Calculated properties

According to PBEsol, FeCo4Pt5 intermetallic (space group Pmmm, No. 47) has an enthalpy of formation of -0.10 eV atom⁻¹.
At the r²SCAN+rVV10 level, ordered HfS1.5Se0.5 (space group Pm, No. 6) shows an orientationally averaged effective hole mass (harmonic average) of 0.345 m_e.